DFT results

| Crystal | Space group | Theory | Remark | Result |
|---|---|---|---|---|
| Cu2O (copper(I) oxide) | No. 11 | r2SCAN + SOC | The undoped crystal's own electrons and holes change the coefficient by 10 μV/K or more up to 10²⁰ per cm³ at 300 K, up to 10²⁰ at 600 K and up to 10²¹ at 900 K, and the second set's often at heavier doping and lower temperature too. Those values, of which some even have their sign reversed, hang on the overlap, and on giving electrons and holes the same relaxation time. r2SCAN can close a real gap. HSE06 gives these bands a gap of 0.35 eV | Seebeck coefficient S of the undoped material at 300 K 1 μV K⁻¹; Seebeck coefficient S of the undoped material at 600 K -7 μV K⁻¹; Seebeck coefficient S of the undoped material at 900 K -12 μV K⁻¹ |
| RbSmP4O12 | C2/c | r2SCAN meta-GGA | - | square root of the a-axis mean-square displacement of Rb at 298 K 0.221 Å; rms vibrational amplitude of Rb in the b direction at 298 K 0.121 Å; u_rms of Rb along c at 298 K 0.128 Å; square root of the a-axis mean-square displacement of Sm at 298 K 0.074 Å; rms vibrational amplitude of Sm in the b direction at 298 K 0.080 Å; u_rms of Sm along c at 298 K 0.074 Å |